DFT results

ScTi2Se4 (C2/m)
functional: DFT-r2SCAN
V/N: 21 Å³ per atom

Mn7Co (Im-3m)
functional: DFT-r2SCAN
Mn–Co nearest-neighbor distance: 2.62 angstrom
minimum Mn–Mn interatomic distance: 2.62 angstrom

W2Ru5AlB2 (P4/mbm), 99Ru Mössbauer spectrum
functional: DFT-r2SCAN
site-averaged isomer shift δIS (rel. to Ru metal): -0.18 mm/s

RhZn3 (I4/mmm)
functional: DFT-r2SCAN
lightness in the CIE L*a*b* color space: 70
color coordinate a*: 1
yellowness (b*): -1
CIE 1976 a,b chroma: 1